First-principles data

1. underdense amorphous InGaZnO<sub>4</sub> of density 5.53 g/cm³, O atom (neighbours Ga at 1.82 Å (which has 4 O), Ga at 1.86 Å (4 O), Zn at 2.02 Å (4 O); 2.41 Å from the defect) at an O vacancy (charge +2; the missing O was bonded to 3 Ga and 1 Zn; nearest metals Ga at 2.1 Å, Zn at 2.3 Å, Ga at 2.4 Å, Ga at 2.4 Å and Ga at 3.1 Å): DFT (r2SCAN) (remark: not checked against measurements; a learned potential made the glass; without the cell's charged background, about 0.2 eV higher per unit of positive charge; with the core hole its sign may differ) initial-state ΔBE(O 1s) vs. the O mean in the defect-free film 0.63 eV, O 1s binding energy shift in the initial-state approximation, relative to the same atom without the defect 0.81 eV